r²SCAN run on Ca2Au3Si [Pmm2] finished: volume = 21.8 A^3/atom
r2SCAN+rVV10 run on CuAuCdGeTe4 [I-4] finished: formation energy = -0.15 eV/atom
r²SCAN run on Ba2Ca2AgAu3Bi4 [Cm] (remark: doubtful: it includes the strain energy of another functional's geometry) finished: enthalpy of mixing ΔH_mix from the P-3m1 end members BaCaAu2Bi2 and BaCaAg2Bi2 = 3.617 meV per atom
B3PW91 run on CdMgSSe [Cm] finished: calculated bandgap = 2.98 eV